First-principles data

With BEEF-vdW, we obtain for TlLuTe2 [P63/mmc] a formation energy of -0.99 eV per atom.

With vdW-DF-C09, we obtain for NiSnN2 [I-42d] a formation energy of 0.13 eV per atom.

With PET-OMat-S+D3(BJ) (machine-learned potential), we obtain for C56H62Sn2 [P-1] a formation energy of -0.06 eV per atom.

Calculations on La2Mo2C3 [C2/m] with r2SCAN meta-GGA yield a formation energy of -0.31 eV per atom.

Calculations on Sc3NiGa3Ge2 [P-62m] with MACE-MPA-0 (machine-learned potential) yield a formation energy of -0.70 eV per atom.

Calculations on CaNi2AlSi [I-4m2] with HSE06 hybrid DFT (remark: doubtful: it includes the strain energy of another functional's geometry) yield a formation energy of -0.45 eV per atom.

Calculations on MgZnPt3Si [R3m] with HSE06 hybrid DFT yield a formation energy of -0.79 eV per atom.

Calculations on ZnP2 [Pna21] with DFT (PBEsol) yield a formation energy of -0.24 eV per atom. Experimentally, ZnP2 (tetragonal, P41212) has a formation enthalpy of -101.7 kJ/mol (298 K).

With PET-OMat-S (machine-learned potential), we obtain for Fe4Al3 [I4/mmm] a formation energy of -0.23 eV per atom.

Calculations on Hf2ZrTi3Sn3 [Amm2] with PET-MAD-S 1.6 (machine-learned potential) yield a formation energy of -0.40 eV per atom.

With WC, we obtain for Ag2SbGaSe4 [Ama2] (remark: doubtful: it includes the strain energy of another functional's geometry) a formation energy of -0.11 eV per atom.

Calculations on Ta2WCo9 [R3m] with DFT (PBEsol) yield a formation energy of -0.23 eV per atom.

With r2SCAN meta-GGA, we obtain for CdZn2S3 [P3m1] a formation energy of -0.89 eV per atom.

With DFT (PBEsol), we obtain for VRh6In [P4/mmm] a formation energy of -0.29 eV per atom.

With mBEEF, we obtain for TiRhCoCu [Pmmm] (remark: doubtful: it includes the strain energy of another functional's geometry) a formation energy of -0.44 eV per atom.

With HSE06 hybrid DFT, we obtain for La6FeCoC8 [P-1] a formation energy of -0.16 eV per atom.